Simulation summary

Compound, Space group, System, Functional, Result
HfSe₈Sn₂Zr, P-1, -, vdW-DF-C09, atomic volume 25 Å^3/atom
Cu₄LaPd₈, C2/m, "Au_Pd (12-fold site), 1 out of 16", HISS, "near-Fermi-level density of states (DOS, window half-width ≈ 0.4 eV) 0.234 states/eV per atom"